DFT results

When the (101) surface of Y2SiSe (I41/amd) (10.3 Å film) is calculated with MS0 (remark: doubtful: it includes the strain energy of another functional's geometry), the specific surface energy is 0.89 J/m^2.